With r2SCAN, we obtain for BiHgLiMg (F-43m) a theoretical lowest direct band-gap energy E_dir of 0.228 eV.
Calculations on ordered Mg0.4Zn0.6S0.8Se0.2 (Imm2) with SCAN yield a theoretical lowest direct band-gap energy E_dir of 2.791 eV.
Calculations on BGa3P4 (R3m) with evGW0@r2SCAN yield a theoretical lowest direct band-gap energy E_dir of 1.687 eV.
In the lab, unstrained GaSe (phase not stated) shows a smallest direct gap of 2.11 eV (77 K, at zone centre, electroreflectance). Calculations on γ′-GaSe (biaxial ε∥ = -1.5%, (0001) plane) with HSE06+D3 yield a theoretical lowest direct band-gap energy E_dir of 2.156 eV, an elastic strain energy of 4.407 meV atom⁻¹ and a mean in-plane normal stress in the tension-positive convention of -1.620 GPa.
With evGW0@r2SCAN, we obtain for Al5As5GaSb (P3m1) a theoretical lowest direct band-gap energy E_dir of 1.407 eV.
Experiment gives CdGa2S4 (I-4) a smallest direct gap of 3.44 eV (optical absorption). Calculations on CdGa2S4 (P-42m) with N12 yield a theoretical lowest direct band-gap energy E_dir of 2.104 eV.
With GW (G0W0 from r2SCAN), we obtain for AgRhSnS4 (Imma) a theoretical lowest direct band-gap energy E_dir of 1.751 eV.
With TM, we obtain for Hg3S2Se (C2/c) a theoretical lowest direct band-gap energy E_dir of 1.628 eV.
With N12-SX, we obtain for PtS2SeSnTe (C2/m) a theoretical lowest direct band-gap energy E_dir of 1.383 eV.
As measured, unstrained HgS (α (cinnabar, hexagonal), P3121) has a band gap of 2.0 eV. With r2SCAN+D3(BJ), we obtain for cinnabar (HgS) (+0.75% [0001] uniaxial strain) a theoretical lowest direct band-gap energy E_dir of 1.724 eV.
Calculations on Li2InAlSe2S2 (C2) with r2SCAN0 yield a theoretical lowest direct band-gap energy E_dir of 4.031 eV.
With PBE0, we obtain for ordered Rb0.5K0.5Se0.5S0.5 (P3m1) a theoretical lowest direct band-gap energy E_dir of 3.122 eV.